{"formula": "W₄Ta₃", "sg": "R3, #146", "case": "+3% shear deformation between [11̄00] and [112̄0]", "xc": "DFT-PBE", "mean distance to the closest neighbouring atom [Å]": 2.739, "minimum first-shell coordination distance d_min of Ta [Å]": 2.726, "longest Ta bond length in the first coordination shell [Å]": 3.301}
{"formula": "Al₂Ga₂SiO₈", "sg": "Cm, #8", "case": "(001)-plane biaxial strain: +1.5%, cell clamped out of plane", "xc": "DFT-r2SCAN", "me* [mₑ]": 0.37}
{"formula": "ordered NbS₀.₅SeTe₀.₅", "sg": "P3m1, #156", "case": "P3m1 ordering, 19% unlike pairs", "xc": "r2SCAN+D3(BJ)", "formation energy [eV/atom]": -0.92}
{"formula": "CsBa2PI2", "sg": "P-6m2", "xc": "DFT (LDA)", "mass per unit volume [g cm⁻³]": 4.732, "mean distance to the closest neighbouring atom [Å]": 3.387, "lattice parameter a [Å]": 4.572, "c-axis lattice parameter [Å]": 13.42, "avg. NN distance at the I site (6 neighbors) [Å]": 3.633}